First-principles data

compound; symmetry; case; functional; remark; result
Ni₂Ge; P6₃/mmc, #194; at 6 GPa; PBEsol; -; density of states within about 0.2 eV of the Fermi energy 0.578 states/eV per atom
A15 Ta₃Ge; -; -; r2SCAN; -; density of states within about 0.2 eV of the Fermi energy 1.003 states/eV per atom
TiCr3Al2C2; P3m1; +2% uniaxial strain along [11-20]; PBEsol; -; "density of states within about 0.2 eV of the Fermi energy 0.605 states/eV per atom; elastic strain energy 4.246 meV per atom; uniaxial tensile stress (negative in compression) 5.959 GPa"
ordered Hf₀.₆Zr₀.₄N; Immm, #71; uniaxial strain ε = -4.5% along [010]; r2SCAN; -; density of states within about 0.2 eV of the Fermi energy 0.282 states/eV per atom
W₄MoCAs₄; P3m1, #156; under biaxial strain of -2.25% in the (112̄0) plane, other dimensions fixed; PBEsol; -; "density of states within about 0.2 eV of the Fermi energy 0.423 states/eV per atom; elastic strain energy 30.11 meV per atom; mean in-plane stress (negative in compression) -15.32 GPa"
Pt2Pd3Ge2Si3; P3m1; at 5 GPa; LAK; -; density of states within about 0.2 eV of the Fermi energy 0.376 states/eV per atom
LiRh; P6̄m2, #187; -; LDA; -; "density of states within about 0.2 eV of the Fermi energy 0.728 states/eV per atom; mean magnitude of the group velocity on the Fermi surface 4.512 10⁵ m/s"
Pb2ZrNbO6; Fm-3m; -; PBE; -; density of states within about 0.2 eV of the Fermi energy 0.391 states/eV per atom
W2MnFe; P4/mmm; -; LDA; -; "density of states within about 0.2 eV of the Fermi energy 1.226 states/eV per atom; spin polarization near EF 40.59 %; maximum spin magnetic moment on a single atom 1.638 μB"
Mo2CoS4; C2/m; +1% biaxial strain in the (010) plane; PBE; -; "density of states within about 0.2 eV of the Fermi energy 0.496 states/eV per atom; elastic strain energy 2.139 meV per atom; mean in-plane stress (negative in compression) 2.295 GPa"
Pt3Ge; C2/m; at 12 GPa; r2SCAN; doubtful; density of states within about 0.2 eV of the Fermi energy 0.206 states/eV per atom
NiAuMg2; P4/mmm; +0.5% biaxial strain in the (110) plane; revPBE; -; "density of states within about 0.2 eV of the Fermi energy 0.455 states/eV per atom; mean magnitude of the group velocity on the Fermi surface 6.645 10⁵ m/s"